First-principles data

r²SCAN predicts that Ca6Ag5Si in Cmmm has an interband ε2 (3 eV) of 4.6 and an interband ε2 (5 eV) of 3.7.
r²SCAN predicts that tetragonal Cu2InLa2 in P4/mbm, tetragonal has a nearest neighbours (Cu–Cu) of 2.56 Å, a nearest neighbours (La–Cu) of 3.02 Å and a nearest neighbours (Cu–In) of 3.15 Å.
r²SCAN gives CaPd9In2 in P4/mmm a plasma frequency of 3.69 eV, a rms Fermi velocity of 3.45 ×10⁵ m/s, a resistivity times mean free path of 15.1 ×10⁻¹⁶ Ω m², a lowest plasma frequency of 3.29 eV, a highest plasma frequency of 3.87 eV and a resistivity times mean free path along best axis of 14.1 ×10⁻¹⁶ Ω m².
HSE06 predicts that trigonal BGeO5Pr in P31, trigonal (remark: 4f levels left out) has a calculated least direct gap of 6.04 eV.
r²SCAN gives rhombohedral MgNbNi2Sn2 in R3m, rhombohedral a mean Bader charge (Mg) of 1.59 e, a mean Bader charge (Nb) of 1.16 e, a mean Bader charge (Ni) of -1.08 e and a mean Bader charge (Sn) of -0.30 e.
r²SCAN predicts that tetragonal CoGa10NiSc2 in P4/mmm, tetragonal has an electrons per atom (filled shells, Sc 3d) of 2.1, a band centre from the Fermi level (filled shells, Sc 3d) of -2.56 eV, an electrons per atom (filled shells, Co 3d) of 8.0, a band centre from the Fermi level (filled shells, Co 3d) of -1.95 eV, an electrons per atom (filled shells, Ni 3d) of 8.9 and a band centre from the Fermi level (filled shells, Ni 3d) of -2.79 eV.
r2SCAN + spin-orbit coupling gives CuSbTe2 in Pnma a r2SCAN gap with the coupling of 0.33 eV.
r2SCAN+rVV10 gives triclinic C19H10O3 in P-1, triclinic a mean Bader basin volume (C) of 9.9 Å³, a mean Bader basin volume (H) of 6.5 Å³ and a mean Bader basin volume (O) of 15.3 Å³.